{"compound": "gaseous Te(NEt2)(OH)", "system": "name: (diethylamido)(hydroxo)tellurium", "method": "binary-encounter-Bethe (BEB) theory on Hartree-Fock orbitals with an ωB97M-V threshold", "remark": "this method missed its lab check", "peak electron-impact total ionization cross section (TICS) [Å²]": 19.1}